First-principles data

| Formula | Case | Method | Remark | Result |
|---|---|---|---|---|
| Ni(111) with 1.2 Br/nm² on the terrace | etch step *NiBr + *Br → NiBr2(g) (the Ni is an adatom, and takes Br from the terrace), 0.83 nm^2 surface supercell | RPBE//r2SCAN+rVV10 | not checked against measurements; the open-shell product is less sure | energy of reaction with the products at infinite separation 1.82 eV; E$_{des}$ of the gaseous product 1.93 eV |
| gaseous Se(NH2)(OtBu) | name: amido(tert-butoxo)selenium | ωB97M-V//ωB97X-D3(BJ) | - | proportion of Se 4p character in the vertically ionised molecular orbital 83 %; proportion of O 2p character in the vertically ionised molecular orbital 8 %; root-mean-square radius of the orbital emptied on vertical ionisation 1.6 Å |
| non-crystalline HfAl$_2$O$_5$ | one triplet O2 molecule, most stable site in a single supercell, center 0.75 Å from the nearest unperturbed host atom, shortest guest–host distance d(O–Al) = 2.02 Å, static | r2SCAN+rVV10 | a learned potential made the glass; bonds of the glass change; the search can miss sites where the gas takes an electron or reacts; the gas is partly an ion, which semilocal DFT favours; some of the gas's spin passes to the glass | highest harmonic vibrational wavenumber of the guest in the rigid glass 1160 1/cm; harmonic vibrational frequency of the guest's 2nd highest mode with the glass atoms frozen 500 1/cm; harmonic vibrational frequency of the guest's 3rd highest mode with the glass atoms frozen 340 1/cm; rigid-host harmonic frequency ω of guest mode 4 (in descending order of frequency) 300 1/cm; rigid-host harmonic frequency ω of guest mode 5 (in descending order of frequency) 240 1/cm; rigid-host harmonic frequency ω of guest mode 6 (in descending order of frequency) 210 1/cm |
| one N atom on an unsupported h-BN monolayer with a 21.8° misorientation tilt boundary of five- and seven-membered rings bearing B–B bonds | through-sheet diffusion saddle point, relaxed defect differs above and below, one side chosen as upper | r2SCAN+rVV10 | bonds of the sheet break open; changing places with one of the sheet's atoms may be far easier | vertical height above the monolayer's mid-plane -0.03 Å; Bader net charge Q_N -1.65 e; magnetic moment of N inside the projector-augmented-wave sphere 0.63 Bohr magnetons; d$_{min}$(guest N–sheet B) 1.33 Å; displacement of the most displaced sheet atom 0.67 Å; substrate deformation energy 4.30 eV |
| h-BN | point defect $\mathrm{B_{N}}$, at the measured lattice, charge +1, spin 1/2, about C1 symmetry, nucleus: B with 3 N at 1.44 to 1.47 Å, 4.14 Å from the atom with the most spin | HSE | the state is in doubt; in a test radical the isotropic part was over 25% off the all-electron value | isotropic ¹¹B hyperfine coupling constant 8.12 MHz; ¹¹B anisotropic hyperfine constant b (A∥ = a + 2b) 1.49 MHz |
| vacant Si site near the interface of SiO$_2$ on 4H-SiC(1-100) | 4H-SiC side of interface 2, 1.1 Å deep, C_3O_1 site | HSE | one site in one model; its rebonding leaves an atom further out short of a bond; a broken-symmetry spin state | total spin moment in charge state -1 1 Bohr magnetons; shortest distance between neighboring atoms across the vacancy, O-C, charge state -1 2.86 Å; largest Hirshfeld atomic magnetic moment, on C, in charge state -1 0.53 Bohr magnetons |
| amorphous In-Ga-Zn oxide (In:Ga:Zn = 3:1:1) | In atom (neighbours O at 2.14, 2.15, 2.20, 2.20 and 2.31 Å; H at 1.89 Å; nearest metal Zn at 3.05 Å; 1.89 Å from the defect) at interstitial H (charge -1; as H on metal; nearest metals In at 1.9 Å, In at 2.2 Å, Ga at 2.8 Å, Zn at 2.9 Å and In at 2.9 Å) | LAK on r2SCAN geometries | such values missed their lab check, which had only other elements; a learned potential made the glass; usually not the lowest form at this charge | ¹¹⁵In nuclear quadrupole coupling constant (C_Q) 214 MHz; EFG asymmetry parameter η 0.64 |
| the aqueous oxidation of the Si-C bond of Si(OH)F2-CH2SiH3 (a cluster model of SiC or SiCO) by H2O2 | 3 further explicit waters, etchant at 1 mol/L, multistep oxidation | DLPNO-CCSD(T)/CBS//B3LYP-D4 plus ωB97M-V/SMD solvation | this method missed its lab check | overall free-energy barrier ΔG‡ (25 °C, largest climb from the reactants or any earlier minimum) 132.9 kJ mol⁻¹; log10 of the per-bond transition state theory rate in s⁻¹ at 25 °C in 1 M etchant -10.5 |